First-principles data

bare (0001) face of beta-Si3N4, surface Si atom (bonded to 3 N, and to F of the adsorbate; 0.2 Å below the adsorbate-free surface's top heavy atom) beside reacted hexafluorobutadiene (split into C2F3 (on N and Si), C2F2 (on N and Si) and F (on Si)), coverage 0.67 per nm²
functional: r²SCAN+rVV10
remark: the surface is metastable, as it has a lower form; other products may be lower
Si-N bond length (min): 1.71 Å
maximum Si–N bond length: 1.77 Å
Si(surface)-F(adsorbate) bond distance: 1.57 Å